Calculated properties

DFT-r2SCAN run on Ga diffusion in bulk hcp Ru (remark: this method missed its lab check) finished: energy of substitutional Ga relative to the lowest-energy Ga configuration there = 0.00 eV, E(Ga_Ru + V_Ru pair) − E(most stable Ga state there) = 2.50 eV